Crystal & System & Functional & Remark & Result \\
\hline
F_O in low-density a-InGaZnO4 (5.24 g/cm³) & at an O site originally bonded to Ga at 1.81 Å, Ga at 1.86 Å, Zn at 2.00 Å & r2SCAN & a learned potential made the glass; not checked against measurements; one site in one model & transition level ε(+/−) measured down from the CBM -0.83 eV \\
peroxo defect of charge +2 arising from hole self-trapping in noncrystalline In-Ga oxide (In:Ga molar ratio 1:2) & on atoms within a few Å of an O site at the top of the valence band, originally bonded to Ga at 1.81 Å, Ga at 1.86 Å & HSE06 & a learned potential made the glass; not checked against measurements, and a related check on crystals missed; one site in one model & transition level ε(2+/0) measured down from the CBM 1.85 eV; transition level ε(2+/0) measured from the VBM 0.96 eV \\
N on O's site in amorphous In-Ga oxide (In:Ga = 3:1) & at an O site originally bonded to Ga at 1.91 Å, In at 2.20 Å, In at 2.21 Å, In at 2.33 Å & r2SCAN & a learned potential made the glass; not checked against measurements, and a related check on crystals missed; a single hole may be bound too weakly; one site in one model & transition level ε(+/0) measured down from the CBM 0.26 eV; transition level ε(0/−) measured down from the CBM 0.94 eV; transition level ε(+/0) measured from the VBM 1.05 eV; transition level ε(0/−) measured from the VBM 0.37 eV \\
O-site F dopant in amorphous InGaZnO (In/Ga/Zn = 2/1/2) & at an O site originally bonded to Ga at 1.94 Å, Zn at 1.98 Å, Zn at 1.99 Å, In at 2.22 Å & DD-PBE0 & a learned potential made the glass; not checked against measurements; one site in one model & transition level ε(+/−) measured down from the CBM -0.79 eV \\
O-site N dopant in amorphous InGaZnO (In/Ga/Zn = 1/3/2) & at an O site originally bonded to Ga at 1.87 Å, In at 2.07 Å, In at 2.07 Å & DD-PBE0 & a learned potential made the glass; not checked against measurements, and a related check on crystals missed; one site in one model & transition level ε(+/−) measured down from the CBM 1.77 eV; transition level ε(+/−) measured from the VBM 2.20 eV \\
an O vacancy in amorphous In-Ga oxide (In:Ga = 1:1) & 180-atom sample no. 2 & HISS & a learned potential made the glass; not checked against measurements; corrected for the glass's own relaxation & depth of the thermodynamic transition level ε(+2/0) below the CBM, using the most stable site for each charge 0.19 eV \\
N on O's site in amorphous In-Zn oxide (In:Zn = 1:3) & at an O site originally bonded to Zn at 1.95 Å, Zn at 1.99 Å, Zn at 2.04 Å, In at 2.08 Å & DD-PBE0 & a learned potential made the glass; not checked against measurements, and a related check on crystals missed; one site in one model; may include the glass's own relaxation & transition level ε(+/−) measured down from the CBM 0.83 eV; transition level ε(+/−) measured from the VBM 1.96 eV \\
O-site Cl dopant in amorphous InGaZnO (In/Ga/Zn = 3/2/1) & at an O site originally bonded to Ga at 1.97 Å, In at 2.12 Å, In at 2.19 Å, In at 2.22 Å & HSE06 (relaxed in HSE06) & a learned potential made the glass; not checked against measurements; one site in one model & transition level ε(+/−) measured down from the CBM -1.09 eV \\
interstitial O in amorphous Ga-Zn oxide (Ga:Zn = 2:1) & at a site where it rests at charge 0 as a peroxide ion, with O bonded to Ga at 1.90 Å, Zn at 2.15 Å, Zn at 2.31 Å, and O bonded to Zn at 2.01 Å, Zn at 2.04 Å & HISS & a learned potential made the glass; not checked against measurements, and a related check on crystals missed; one site in one model & transition level ε(0/2−) measured down from the CBM 1.95 eV; transition level ε(0/2−) measured from the VBM 2.05 eV \\
O-site F dopant in amorphous InGaZnO (In/Ga/Zn = 1/4/1) & at an O site originally bonded to Ga at 1.81 Å, Ga at 1.91 Å, In at 2.12 Å & HSE06 & a learned potential made the glass; not checked against measurements; one site in one model & transition level ε(+/−) measured down from the CBM -0.82 eV \\
O vacancy holding two H in amorphous In-Ga-Zn oxide (In:Ga:Zn = 5:1:6) & mean over sites & HISS & a learned potential made the glass; not checked against measurements; some of its traps are shallow in r2SCAN, and may ionise in a larger cell & transition level ε(2+/0) measured down from the CBM -0.48 eV; CTL (+2/0) depth from the CBM, including any downhill hop at each charge -0.41 eV \\
N on O's site in amorphous In-Ga-Zn oxide (In:Ga:Zn = 2:1:1) & at an O site originally bonded to In at 2.10 Å, In at 2.17 Å, In at 2.19 Å, In at 2.38 Å & r2SCAN & a learned potential made the glass; not checked against measurements, and a related check on crystals missed; a single hole may be bound too weakly; one site in one model; includes a lasting rearrangement of the glass & transition level ε(+/0) measured down from the CBM 0.91 eV; transition level ε(+/0) measured from the VBM 0.48 eV \\